First-principles data

1. Y5N [R-3m], (11-20) surface, 3.5 Å film: hybrid DFT (HSE06) (remark: doubtful: it includes the strain energy of another functional's geometry) surface energy 1.08 J/m²
2. Ag2SiTe3 [Cc], (010) surface, 13.3 Å film: DFT (PBEsol) surface energy 0.29 J/m²
3. Ta5Ru, slab model of the (010) surface, approximately 14 Å thick, {110} in cubic notation: DFT (r2SCAN) calculated band gap 0.00 eV
4. Rh2AsSb(001) surface [P21/c, no. 14], slab thickness = 5.8 Å: DFT (r2SCAN) mean distance to the nearest neighbour 2.428 Å, distance between the film's outermost nuclei 5.226 Å, shortest distance between two atoms 2.342 Å